Simulation summary

ScInGaAlS₆ (No. 146), biaxially strained by -1.5% in the (11-20) plane by PBE0 → calculated minimum direct band gap 3.453 eV